First-principles data

With transition-state theory on RPBE with PBEsol's prefactor, we obtain for a single Au adatom on Mo(100) (remark: the same calculation in r2SCAN+rVV10 missed its lab check on barriers) a single-path hopping rate in the second most favorable direction at 25 °C of 430000 s⁻¹, a single-path hopping rate in the second most favorable direction at 100 °C of 9e+06 s⁻¹, a single-path hopping rate in the second most favorable direction at 250 °C of 2.8e+08 s⁻¹ and a single-path hopping rate in the second most favorable direction at 400 °C of 1.9e+09 s⁻¹.